First-principles data

We ran r2SCAN+rVV10 on LiCdSBr in P3m1 and found that its shortest Li–S distance is 2.39 Å, its shortest Cd–S distance is 2.49 Å and its shortest Li–Br distance is 2.55 Å.
We ran r2SCAN+rVV10 on BaUNpS6 in P-31c and found that its shortest U–S distance is 2.55 Å, its shortest Np–S distance is 2.67 Å and its shortest Ba–S distance is 3.16 Å.
We ran r2SCAN+U on Ce2NBr3 in I4_1/a and found that its shortest Ce–N distance is 2.31 Å and its shortest Ce–Br distance is 3.02 Å.
When ZrNi2As in P6_3/mmc is calculated with r²SCAN, the shortest Ni–As distance is 2.42 Å and the shortest Zr–Ni distance is 2.66 Å.
We ran r2SCAN+rVV10 on CaC12 in P6/mmm and found that its d_NN(C–C) is 1.43 Å and its shortest Ca–C distance is 2.68 Å.
When Sc6PtZn5 in Cmmm is calculated with r²SCAN, the shortest Sc–Pt distance is 2.84 Å and the shortest Sc–Zn distance is 2.84 Å.
When Cu3Al in R-3m is calculated with r²SCAN, the shortest Cu–Al distance is 2.50 Å and the d_NN(Cu–Cu) is 2.50 Å.
When Cs2MgPu2Se6 in C2/m is calculated with r2SCAN+rVV10, the shortest Mg–Se distance is 2.80 Å, the shortest Pu–Se distance is 2.82 Å and the shortest Cs–Se distance is 3.58 Å.
We ran r²SCAN on ZrPtZn in Cmcm and found that its d_NN(Zn–Zn) is 2.64 Å, its shortest Pt–Zn distance is 2.72 Å and its shortest Zr–Pt distance is 2.76 Å.
When RbNbSBr4 in C2 is calculated with r2SCAN+rVV10, the shortest Nb–S distance is 2.15 Å, the shortest Nb–Br distance is 2.53 Å and the shortest Rb–Br distance is 3.58 Å.
When Dy6CrSi2S14 in P1 is calculated with r²SCAN, the shortest Si–S distance is 2.10 Å, the shortest Cr–S distance is 2.46 Å and the shortest Dy–S distance is 2.70 Å.
When Tl2AgNpBr8 in P2/m is calculated with r2SCAN+rVV10, the shortest Ag–Br distance is 2.60 Å, the shortest Np–Br distance is 2.75 Å and the shortest Tl–Br distance is 3.06 Å.
We ran r2SCAN+rVV10 on Ge2SiF8 in C2/m and found that its shortest Si–F distance is 1.69 Å and its shortest Ge–F distance is 1.87 Å.
We ran r2SCAN+rVV10 on LiPaTiSe4 in Imma and found that its shortest Li–Se distance is 2.53 Å, its shortest Ti–Se distance is 2.65 Å and its shortest Pa–Se distance is 2.79 Å.
When EuUTe4 in Imm2 is calculated with r2SCAN+rVV10, the d_NN(Te–Te) is 3.01 Å, the shortest U–Te distance is 3.07 Å and the shortest Eu–Te distance is 3.15 Å.
When Ta2Ru5SnB2 in P4/mbm is calculated with r²SCAN, the shortest Ru–B distance is 2.16 Å, the shortest Ru–Sn distance is 2.65 Å and the shortest Ta–B distance is 2.68 Å.
When BaFeRuAs2 in I-4m2 is calculated with r²SCAN, the shortest Fe–As distance is 2.43 Å, the shortest Ru–As distance is 2.43 Å and the shortest Ba–As distance is 3.43 Å.
When V3RhAu in I4mm is calculated with r²SCAN, the shortest V–Rh distance is 2.50 Å, the d_NN(V–V) is 2.52 Å and the shortest V–Au distance is 2.71 Å.
When Cs2Na2B10O17 in C2/c is calculated with r²SCAN, the shortest B–O distance is 1.35 Å, the shortest Na–O distance is 2.31 Å and the shortest Cs–O distance is 2.97 Å.
When Sc2Cu4Zn3 in C2/m is calculated with r²SCAN, the d_NN(Cu–Cu) is 2.40 Å, the shortest Cu–Zn distance is 2.55 Å and the shortest Sc–Cu distance is 2.61 Å.
When Na4RuN3 in Cc is calculated with r²SCAN, the shortest Ru–N distance is 1.77 Å and the shortest Na–N distance is 2.33 Å.
We ran r²SCAN on YAgAuAl in F-43m and found that its shortest Ag–Al distance is 2.94 Å, its shortest Y–Ag distance is 2.94 Å and its shortest Y–Au distance is 2.94 Å.
When BaCu(TeO3)2 in C2/c is calculated with r2SCAN+U, the shortest Te–O distance is 1.84 Å, the shortest Cu–O distance is 1.92 Å and the shortest Ba–O distance is 2.74 Å.
We ran r2SCAN+rVV10 on TlYGeBr6 in P312 and found that its shortest Ge–Br distance is 2.80 Å, its shortest Y–Br distance is 2.80 Å and its shortest Tl–Br distance is 3.26 Å.
We ran r2SCAN+rVV10 on CH4N4O2 in Fdd2 and found that its shortest H–N distance is 1.01 Å, its shortest O–N distance is 1.24 Å, its shortest C–N distance is 1.33 Å and its d_NN(N–N) is 1.33 Å.
When Ba3PrRhO6 in R-3c is calculated with r²SCAN, the shortest Rh–O distance is 2.12 Å, the shortest Pr–O distance is 2.39 Å and the shortest Ba–O distance is 2.72 Å.
We ran r2SCAN+rVV10 on Ac2SnO2 in I4/mmm and found that its shortest Ac–O distance is 2.44 Å and its shortest Ac–Sn distance is 3.84 Å.
We ran r²SCAN on Sr2Ca2Pd3 in C2/m and found that its d_NN(Pd–Pd) is 2.87 Å, its shortest Ca–Pd distance is 2.89 Å and its shortest Sr–Pd distance is 2.94 Å.
When La2Ag4Zn3 in Fmmm is calculated with r²SCAN, the d_NN(Zn–Zn) is 2.70 Å, the d_NN(Ag–Ag) is 2.82 Å and the shortest La–Ag distance is 3.17 Å.
We ran r2SCAN+rVV10 on Cs6Au2OCl2 in C2/m and found that its shortest Cs–O distance is 2.84 Å, its shortest Cs–Cl distance is 3.37 Å and its shortest Cs–Au distance is 3.54 Å.
We ran r²SCAN on TlTcF6 in R-3m and found that its shortest Tc–F distance is 1.88 Å and its shortest Tl–F distance is 2.93 Å.
When Fr2RhO3 in Cmcm is calculated with r2SCAN+rVV10, the shortest Rh–O distance is 1.76 Å and the shortest Fr–O distance is 3.01 Å.